formula; theory; result
Li(110) (Im-3m) on IrO2(110) (P42/mnm), lattice match 2; r2SCAN+rVV10; "work of separation 3.65 J/m^2; minimum distance across the interface d_min 1.80 angstrom; work function of Li minus that of IrO2 -2.71 eV"
Na(100) (Im-3m) on Ti5Si4(001) (P41212); r2SCAN+rVV10; "work of separation 1.26 J/m^2; minimum distance across the interface d_min 2.89 angstrom; work function of Na minus that of Ti5Si4 -1.72 eV"